[r2SCAN+rVV10] hydroxylated m-HfO2(001) slab with 7.6 bridge-bonded OH per nm² of surface, surface O atom (bonded to H and 2 Hf, and to Ta of the adsorbate; 0.1 Å above the adsorbate-free surface's top heavy atom) beside the adsorbed product of the step O-H* + Ta(NtBu)(NEt2)3 → O-Ta(NtBu)(NEt2)2* + HNEt2, coverage 0.95 per nm² (remark: the product may have lower forms): oxygen–hydrogen bond length = 0.96 angstrom, shortest O-Hf bond distance = 2.17 angstrom, distance from O to its farthest bonded Hf neighbor = 2.37 angstrom, O–Ta(ads) bond length = 2.17 angstrom